Task: estimate the GGA-PBE result for the (001) surface of PtCo2Si6 (space group Immm) (11.5 Å film).
Answer: surface energy 1.72 J/m²

Task: estimate the GGA-PBEsol result for Co1 Fe1(110) surface (space group Pm3̄m, no. 221) (5.9 Å slab).
Answer: surface energy 2.64 J/m²

Task: estimate the PET-OMat-S (machine-learned potential) result for 4H-Cu(0001) surface (space group P6₃/mmc, no. 194) (14.7 Å slab).
Answer: surface energy 1.41 J/m²
In the lab, Cu (Fm-3m) shows a mean surface energy of 1.78 J/m².

Task: estimate the PET-OMat-S (machine-learned potential) result for C1 In1 Nb1 Ti1(112̄0) surface (space group P6̄m2, no. 187) (6.3 Å slab).
Answer: surface energy 2.11 J/m²

Task: estimate the GGA-PBEsol result for the (11-20) surface of Si2CGe (space group P3m1) (5.1 Å film).
Answer: surface energy 0.74 J/m²

Task: estimate the GGA-PBE result for ε-Ti₂N(001) surface (9.1 Å slab).
Answer: surface energy 2.68 J/m²

Task: estimate the PET-OMAD-S (machine-learned potential) result for the (11-20) surface of SnGeSSe (space group R3m) (6.0 Å film).
Answer: surface energy 0.49 J/m²

Task: estimate the MACE-MPA-0 (machine-learned potential) result for the (100) surface of KLaTi2O6 (space group I-42m) (8.2 Å film).
Answer: surface energy 0.79 J/m²

Task: estimate the GGA-PBE result for Mo1 N1(101̄0) surface (space group P6₃/mmc, no. 194) (9.9 Å slab).
Answer: surface energy 1.89 J/m²

Q: What does GGA-PBE give for the (0001) surface of alpha-quartz SiO2 (space group P3121) (12.7 Å film) (remark: doubtful: it includes the strain energy of another functional's geometry)?
A: The surface energy is 2.29 J/m².
In the lab, SiO2 (quartz, P3121) shows a mean surface energy of 0.78 J/m² (powder).

Task: estimate the PBE+D4 result for the (11-20) surface of NaAuTe (space group P63/mmc) (9.4 Å film) (remark: doubtful: it includes the strain energy of another functional's geometry).
Answer: surface energy 0.31 J/m²

Q: What does GGA-PBEsol give for FeB-type TiSi(010) surface (space group Pnma, no. 62) (5.4 Å slab)?
A: The surface energy is 2.17 J/m².